r2SCAN gives CePtZn [Pnma] a ρ of 10.77 g cm⁻³, an E_hull (compound itself excluded from the hull) of -47 meV per atom, an atomization energy per atom of 4.65 eV/atom and a total density of states (TDOS) at EF of 1.42 per eV per atom.
r2SCAN+rVV10 gives the Bi₂SrO₆ (0001) surface [P3̄1m] (remark: about 1.9 eV more on a face of like energy) an EA (semi-local DFT) of 3.97 eV and a depth of the valence band maximum below the vacuum level in semilocal DFT of 5.74 eV.
r2SCAN predicts that the AuCu₁₈Sr₁₇P₁₈ (111̄) surface [C2] has a surface formation energy of 1.00 J/m^2.
r2SCAN predicts that the Sn₂Ga₂O₇ (100) surface [C2/c] has a surface formation energy of 1.06 J/m^2.